Simulation summary

We ran DFT-PBEsol on Hf2ZrN2 (space group R-3m) and found that its formation energy per atom is -1.6 eV atom⁻¹.

When Bi1 Cu2 In1 (space group Pmmn) is calculated with N12, the formation energy per atom is 0.1 eV atom⁻¹.